{"compound": "NiSBr", "space_group": "Pmmn", "method": "rev-vdW-DF2", "density of states within about 0.2 eV of the Fermi level [states/eV per atom]": 0.578}
{"compound": "Mn₂PdPtNi₄", "space_group": "Pmm2", "method": "DFT-LDA", "remark": "doubtful: it includes the strain energy of another functional's geometry", "formation energy [eV per atom]": -0.06}
{"compound": "CrSe2", "space_group": "P-3m1", "method": "rVV10", "volume [Å³ per atom]": 20.9}
{"compound": "matlockite-type SrFCl", "space_group": "P4/nmm", "method": "r2SCAN meta-GGA", "remark": "doubtful", "hole mass (harmonic mean over directions) [m_e]": 1.625}
{"compound": "AgAuCd₂Bi₂", "space_group": "R3m", "method": "DFT (PBEsol)", "density of states within about 0.2 eV of the Fermi level [states/eV per atom]": 0.365}
{"compound": "NiSnSb₂", "space_group": "R3m", "method": "PET-OMat-S (machine-learned potential)", "volume [Å³ per atom]": 28.8}
{"compound": "hexagonal WSi₂", "space_group": "P6₂22", "experiment": "WSi2 (hexagonal, P6222): band gap 0.4 eV (film, thermal gap from intrinsic region above 800 K, metastable phase, sheet resistivity vs temperature)", "method": "HSE06 hybrid DFT", "calculated band gap [eV]": 0.43}
{"compound": "Li₂Sr₄Mn₃P₆", "space_group": "Cmcm", "method": "DFT (PBE)", "magnetic moment [μB per atom]": 0.00}
{"compound": "ordered Al₀.₇₅Ga₀.₂₅P", "space_group": "P4̄3m", "system": "+1.5% uniaxial strain along [001], other dimensions held", "method": "HSE06@PBE", "calculated smallest direct gap [eV]": 2.285}
{"compound": "Si2CGe", "space_group": "P3m1", "system": "+0.5% biaxial strain in the (0001) plane", "method": "DFT (PBEsol)", "strain normal to the (0001) plane [%]": -0.205}
{"compound": "SrCdAsF", "space_group": "P4/nmm", "method": "DFT (PBEsol)", "electron effective mass [electron masses]": 0.16}
{"compound": "GeSi2O6", "space_group": "C222", "method": "DFT (PBE)", "lattice constant a [Å]": 5.167, "lattice constant b [Å]": 9.104, "lattice constant c [Å]": 5.698, "density [g/cm³]": 2.785, "mean distance to the nearest neighbour [Å]": 1.637}